Computed values

compound, space group, measured, functional, G-modulus [GPa], Young's modulus [GPa]
MgMn2F6, R3, -, r2SCAN+U, 24, 62
F1 Nd1 O1, Pnma, -, r2SCAN+rVV10, 51, 136
Bi2 Cs2 Mo1 O12 V2, Cc, -, r²SCAN, 17, 43
Fe2 O7 Pt2, P21/c, -, r2SCAN+U, 83, 222
As4 In6 Rb2 Se1, Fmm2, -, r2SCAN+rVV10, 18, 47
As2 Ga1 La1, Cmc21, -, r²SCAN, 27, 69
B6 Mg2 Ti1, Pbam, -, r²SCAN, 129, 310
Ni1 O3 Te1, Pnma, -, r2SCAN+U, 66, 166
Bi5V3O15, P1, -, r2SCAN+U, 28, 71
Mn1 N2 Sm2, I4/mmm, -, r²SCAN, 93, 225
O14 V2 W3, P21/c, -, r2SCAN+U, 41, 99
Al1 Si2, I41/amd, -, r²SCAN, 29, 78
Ca4 Pb3 Tl1, P4/mmm, -, r²SCAN, 10, 27
Zn(IO3)2, P21, -, r2SCAN+rVV10, 22, 57
Bi2 Se3, Fddd, "Bi2 Se3 (rhombohedral, R-3m): Young's modulus = 58.6 GPa (298 K, 360 nm polycrystalline (001)-oriented film on sapphire, nanoindentation)", r2SCAN+rVV10, 19, 47
Fe4 Si2 Tm1, Pnnm, -, r²SCAN, 77, 196
NaAgCu2O4, P-1, -, r2SCAN+U, 40, 107
Sc3NbN4, Pm-3m, -, PBEsol, 185, 445
As1 Cs1 O3, Pna21, -, r²SCAN, 8, 22
CeThON2, P3m1, -, r²SCAN, 56, 147
Al1 As1 Te1 Zn1, Pmn21, -, r²SCAN, 34, 86
tetragonal InTe, -, -, r2SCAN+rVV10, 15, 38
Ga2 Hg1 Te2, P-6m2, -, r2SCAN+rVV10, 14, 35
Mo1 N1 O4 P1, P4/n, -, r2SCAN+rVV10, 57, 128
Cu4Zn3Sn, Im-3m, -, r²SCAN, 36, 97
C3 Mo4 N3 Ta2, Amm2, -, r²SCAN, 264, 637
Be5 N2 O2, P63/mmc, -, r²SCAN, 174, 414
Al32O47, C2, -, r²SCAN, 160, 396
Al1 Be3 Cu1 O5, P63mc, -, r²SCAN, 126, 315
B2 Ni1 O6 Zr1, R-3, -, r²SCAN, 83, 214
Li2Ba3Fe4As6, Immm, -, r²SCAN, 31, 79
CaTaNbO6, Pna21, -, r²SCAN, 81, 203